Calculations on hydrogen in an interstitial position complexed with a fluorine-site vacancy in calcium difluoride (Fm3̄m) (charge 0, Td symmetry) with HSE06 at r2SCAN's lattice (remark: the H fills the vacancy) yield a mean distance from H to 4 Ca neighbours (for the defect's H) of 2.354 Å.